Within HSE06 hybrid DFT, Cu₂Ni in Cmcm, No. 63 is found to have a Debye temperature Θ_D from the average sound velocity of 384.1 K.

Hg₃SnSe₄ in I4/mmm, No. 139 was studied in PET-OMat-S (machine-learned potential) (remark: without LO-TO splitting), where its highest-frequency Γ mode without LO–TO splitting equals 127 cm-1.

TiV2Cr in Fm-3m was studied in DFT (PBEsol), where its lowest optical phonon frequency at Γ (imaginary shown as negative) equals 192.2 cm-1.

ScLaSrO₄ in I4mm, No. 107 was studied in RPA@r2SCAN, where its formation enthalpy equals -3.5 eV/atom.

Within PET-OMAD-S (machine-learned potential), Ag₂TlRbTe₂ in Pnnm, No. 58 (P2/m ordering, 75% unlike pairs) is found to have an atomic volume of 31 Å³/atom.

Within HSE12s, Ni₂CoTiGe₂ in P4mm, No. 99 (remark: doubtful) is found to have an atomic volume of 14 Å³/atom.

Ba2Al3GaSe8 in Pm was studied in vdW-DF-C09 (remark: doubtful: it includes the strain energy of another functional's geometry), where its formation enthalpy equals -1.3 eV/atom.

BiTl₂O₅ in C2/c, No. 15 (ε = -2.25% along [100], all other strain components zero) was studied in MACE-MPA-0 (machine-learned potential), where its total energy per atom referenced to zero strain equals 3.455 meV/atom and its axial stress under uniaxial loading (tensile positive) equals -3.146 GPa.